compound & case & method & remark & result \\
\hline
hydrogen-terminated Si(110) surface & reaction Si3H8(g) + H* → Si2H5* + SiH4(g) (exchange with a surface group; the molecule's Si atom gives one of its own H atoms to the leaving group, and takes the surface's) at a surface Si atom, surface cell area 1.25 nm² & r2SCAN+rVV10 & not checked against measurements & transition-state energy relative to the adsorbed state 1.79 eV; E$_{TS}$ relative to separated reactants 1.48 eV; reverse activation barrier measured from the adsorbed final state 1.84 eV; overall activation energy, largest rise from any state to a later one, with desorption included 1.79 eV \\
amorphous organosilicate dielectric (SiCOH) with a CH$_{2}$ bridge fraction of 0.25 (model composition Si$_{32}$C$_{16}$O$_{48}$H$_{32}$) & reaction Si-C + NH3 → Si-NH2 + H-C of one molecule with one Si-C bond, for the bond that gave the lowest TS in the search & PBE0-D3(BJ) on r2SCAN+rVV10 geometries & barely checked against measurements; the glass is a bond-switching model; probably about 0.2 eV too low, to judge by coupled cluster on molecules & E$_{TS}$ − E(lowest state of the molecule beside the bond) 0.74 eV \\
otherwise clean Si$_{0.5}$Ge$_{0.5}$(001)-2×1 with its in-plane lattice constant fixed to that of Si (strain −2.0%) & reaction PH* → P* + H* (decomposition of an adsorbed fragment; the group's H moves to a surface Si atom that is two bonds from its site) bridging the two atoms of one dimer (Si and Si), surface cell area 2.36 nm² & r2SCAN+rVV10 & this method missed its lab check on barriers; one random arrangement of the alloy; the path was followed in a higher electronic state & barrier height 0.99 eV; barrier for the reverse reaction 1.08 eV \\
amorphous Si3N4 with 4.3 NH2 and 4.3 NH per nm², carrying the product of Mo(C6H6)2 → Mo(C6H6)* + C6H6 & reaction Mo(C6H6)* + H2 → MoH(C6H6·H)*, 1.16 nm² surface unit cell & r2SCAN+rVV10 & not checked against measurements; a lower path may exist; includes a rearrangement of the surface; its edge-sharing tetrahedra may be unusually reactive; one patch of a glass that a learned potential made; the adsorbed molecule has a nearly broken bond; the precursor's own reaction is doubtful; the slab has a lower form & ΔE‡ (from the adsorbed state) 0.88 eV \\
α-cristobalite SiO$_{2}$(101) with an F coverage of 4.9 nm⁻² & ligand transfer F* + BBr3 → Br* + BFBr2, which hands Br to a top Si atom (originally bonded to 3 O and 1 F), surface unit cell of 1.63 nm² & r2SCAN+rVV10 & this method missed its lab check on barriers & ΔE‡ relative to the adsorbed state 1.43 eV; transition state energy with respect to the separated reactants 1.05 eV; reverse reaction barrier with the products still adsorbed 1.50 eV; overall energy barrier, desorption included (largest energy rise from any state to any later state) 1.43 eV \\
a-Al$_{2}$O$_{3}$ slab with 7.2 surface OH per nm² & reaction O-H* + SiMe2(NMe2)2 → O-SiMe2(NMe2)* + HNMe2 (SiMe2(NMe2)2 = bis(dimethylamino)dimethylsilane), 1.11 nm² surface unit cell & rev-vdW-DF2//r2SCAN+rVV10 & r2SCAN+rVV10 missed its lab check on barriers; a higher saddle may lie on the way; one patch of a glass that a learned potential made; the slab has a lower form & ΔE‡ (from the adsorbed state) 0.81 eV; E$_{TS}$ relative to the separated reactants -0.45 eV \\
uncovered Ti(0001) surface & reaction MoCl5 → MoCl4* + Cl* (dissociative adsorption), surface cell area 1.19 nm² & r2SCAN+rVV10 & this method missed its lab check on barriers; r2SCAN+rVV10's magnetism here may be an artefact & transition-state energy relative to the adsorbed state 0.11 eV; E$_{TS}$ relative to separated reactants -8.75 eV; barrier for the reverse reaction 2.00 eV \\
amorphous MgSiO3 & reaction Si-O + H2O → Si-OH + H-O of one molecule with one Si-O bond, at one 1.61 Å bond picked as typical, with the attacked Si bonded to 4 O, and the leaving O to 1 Si and 3 Mg at angles of 82°, 99° and 113° to the bond & r2SCAN on r2SCAN+rVV10 geometries & barely checked against measurements; a learned potential made the glass; other bonds change too; probably about 0.2 eV too low, to judge by coupled cluster on molecules; the search is unsure in glasses with a metal; includes the molecule's move from another atom, where it may react more easily; the attacked bond doesn't fully break & E$_{TS}$ − E(lowest state of the molecule beside the bond) 1.41 eV \\
Ge(100) (2×1) reconstructed surface with every dimer atom capped by one H & reaction Ge-H* + SiH3Cl → Ge-Cl* + SiH4, 1.28 nm² surface unit cell & HSE06-D3(BJ)//r2SCAN+rVV10 & r2SCAN+rVV10 missed its lab check on barriers; a lower path may exist & ΔE‡ (from the adsorbed state) 1.62 eV; E$_{TS}$ relative to the separated reactants 1.22 eV \\
amorphous Si2N2O & reaction Si-N + H2O → Si-OH + H-N of one molecule with one Si-N bond, mean over 3 typical bonds & PBE0-D3(BJ) on r2SCAN+rVV10 geometries & barely checked against measurements; a learned potential made the glass; probably about 0.2 eV too low, to judge by coupled cluster on molecules; at some sites the attacked bond doesn't fully break; at some sites it includes the molecule's move from another atom, where it may react more easily & E$_{TS}$ − E(lowest state of the molecule beside the bond) 2.33 eV \\
H-terminated Si(001)-(2×1) apart from the reaction site, with one C atom in the nearest equivalent top-layer site not bonded to the reaction site & reaction Cl* + H* → HCl(g) (recombinative desorption) at the two atoms of one dimer (Si-Cl and Si-H), surface cell area 2.36 nm² & RPBE//r2SCAN+rVV10 & r2SCAN+rVV10 missed its lab check on barriers; the saddle may be that of another motion & barrier height 2.46 eV; reverse activation barrier measured from the adsorbed final state 0.00 eV; overall activation energy, largest rise from any state to a later one, with desorption included 2.50 eV \\
hydroxylated monoclinic ZrO$_{2}$(-111) facet bearing 4.5 bridging OH groups per square nanometer & reaction O-H* + MoOCl4 → O-MoOCl3* + HCl, 1.33 nm² surface unit cell & optB88-vdW//r2SCAN+rVV10 & r2SCAN+rVV10 missed its lab check on barriers; a lower path may exist; includes a rearrangement of the surface & ΔE‡ (from the adsorbed state) 0.43 eV \\
clean (111) surface of copper & reaction HfI4 → HfI3* + I*, 0.88 nm² surface unit cell & optB88-vdW//r2SCAN+rVV10 & r2SCAN+rVV10 missed its lab check on barriers & ΔE‡ (from the adsorbed state) 0.14 eV; E$_{TS}$ relative to the separated reactants -1.96 eV \\
Ru(0001) surface covered by a quarter monolayer of oxygen on hcp sites in a (2×2) pattern & reaction Ru(dmbd)(CO)3 → C9H9O3Ru* + H* (by C-H scission, on the surface's metal atoms; Ru(dmbd)(CO)3 = tricarbonyl(2,3-dimethylbutadiene)ruthenium), 1.01 nm² surface unit cell & rev-vdW-DF2//r2SCAN+rVV10 & r2SCAN+rVV10 missed its lab check on barriers & ΔE‡ (from the adsorbed state) 1.69 eV; E$_{TS}$ relative to the separated reactants -1.40 eV \\
H-precovered AlN(0001) & reaction NH3(g) + H* → NH2* + H2(g) (exchange with a surface group; the molecule's H atom bonds to the surface group's H atom, and the rest of the molecule stays on the surface) at a surface Al atom, H adatoms at 0.75 per surface atom, 1.00 nm² cell & ωB97M-V//r2SCAN+rVV10 & not checked against measurements & transition-state energy relative to the adsorbed state 1.52 eV; E$_{TS}$ relative to separated reactants -1.21 eV; reverse activation barrier measured from the adsorbed final state 0.69 eV \\
β-ZrF$_{4}$(100) surface & ligand transfer F* + SiHCl(CH3)2 → Cl* + SiHF(CH3)2, which hands Cl to a top Zr atom (originally bonded to 6 F), surface unit cell of 1.54 nm² & rev-vdW-DF2//r2SCAN+rVV10 & r2SCAN+rVV10 missed its lab check on barriers & ΔE‡ relative to the adsorbed state 0.82 eV; transition state energy with respect to the separated reactants 0.10 eV; reverse reaction barrier with the products still adsorbed 0.79 eV; overall energy barrier, desorption included (largest energy rise from any state to any later state) 0.82 eV \\